PBEsol predicts that a neutral vanadium-on-Ti antisite in TiVO4 in P1 (36-atom cell) has a mean outward shift of the defect site's first shell of neighbours of -0.030 Å and a largest shift of a host atom of 0.094 Å.
PBE gives a neutral vacant Si site (Va_Si) (6-fold site) in Pt2Si3 in P6_3/mmc (40-atom cell) a mean outward shift of the defect site's first shell of neighbours of 0.078 Å and a largest shift of a host atom of 0.082 Å.
PBE+D3(BJ) predicts that a neutral vacant Se site (Va_Se) (site 1 of 3) in ordered GaTe0.25Se0.75 in P3m1 (32-atom cell) has a mean outward shift of the defect site's first shell of neighbours of -0.162 Å and a largest shift of a host atom of 0.164 Å.
PBE predicts that a neutral vacant K site (Va_K) in KBBF (KBe2BO3F2) in R32 (36-atom cell) has a mean outward shift of the defect site's first shell of neighbours of 0.177 Å and a largest shift of a host atom of 0.191 Å.
r2SCAN gives a neutral Al-on-Ge antisite (Al_Ge) in SrAlGe in P-6m2 (24-atom cell) a mean outward shift of the defect site's first shell of neighbours of 0.004 Å and a largest shift of a host atom of 0.021 Å.
PBE predicts that a neutral O vacancy (next to 2 Ge and 1 Si) in GeSiO4 in Cmmm (48-atom cell) has a mean outward shift of the defect site's first shell of neighbours of -0.006 Å and a largest shift of a host atom of 0.236 Å.
PBE+D3(BJ) predicts that a neutral S-on-Se antisite (site 2 of 2) in In3TeSeS in Cm (36-atom cell) has a mean outward shift of the defect site's first shell of neighbours of -0.034 Å and a largest shift of a host atom of 0.043 Å.
PBEsol predicts that a neutral Te vacancy (next to 1 Cd and 3 Zn) in CdZnTe2 in P3m1 (36-atom cell) has a mean outward shift of the defect site's first shell of neighbours of -0.052 Å and a largest shift of a host atom of 1.156 Å.